Computed values

According to DFT-r2SCAN, Pd5ZnSe (space group P4/mmm) has an average Pd Bader charge of -0.09 e, an average Zn Bader charge of 0.58 e and an average Se Bader charge of -0.15 e.

At the DFT-r2SCAN level, monoclinic K4CdZnGe2 (space group C2/m, #12) shows a V_zz at the K nucleus of -1.14 ×10²¹ V/m², a η_Q(K) of 0.36, an absolute value of eQV_zz/h at the potassium nucleus of 1.67 MHz, a highest nuclear quadrupole resonance frequency of potassium of 0.852 MHz, a V_zz at the Cd nucleus of -26.8 ×10²¹ V/m² and a η_Q(Cd) of 0.25.

At the r²SCAN+rVV10 level, triclinic C32H24Cl2Cu2N4O6 (space group P-1, #2) shows a net magnetic moment μ of 0.01 μB per atom.

According to DFT-HSE06, Na2LaAcTe4 (space group P2/m) has a calculated minimum direct band gap of 2.12 eV, a calculated band gap in the presence of spin-orbit coupling of 1.85 eV and a calculated smallest same-k valence-to-conduction gap with SOC of 1.87 eV.